orthorhombic BaZnIn4(110) surface (space group Cmcm), 13.5 Å film / HSE12s / vacuum work function: 3.20 eV
hexagonal Ca3IrIn3Ge2(10-10) surface (space group P-62m), 19.0 Å film / PBEsol / vacuum work function: 3.23 eV
tetragonal La2Ni2Ga(100) surface (space group P4/mbm), 10.8 Å film / PBEsol / vacuum work function: 2.65 eV
tetragonal SrCuZnGe2(100) surface (space group P4/nmm), 8.6 Å film / HSE03 / vacuum work function: 3.82 eV
tetragonal CrPd8(110) surface (space group I4/mmm), 11.6 Å film / HSE03 (remark: not the ground state) / vacuum work function: 4.99 eV
tetragonal ScAg2Zn(110) surface (space group P4mm), 11.7 Å film / N12 / vacuum work function: 3.64 eV
cobalt, (0001) slab, about 15 Å thick, with Ni for the outermost Co / r2SCAN / vacuum work function: 4.95 eV
tetragonal Ba2Ag(100) surface (space group I4/mmm), 12.2 Å film / HSEsol+SOC / vacuum work function: 2.63 eV